Computed values

Crystal & Case & Method & Mixing energy relative to isostructural GaSe and InSe sheets [meV/atom] \\
\hline
InGa2Se3 & two-dimensional (2D) nanosheet & PET-OMAD-S (machine-learned potential) & 9.542 \\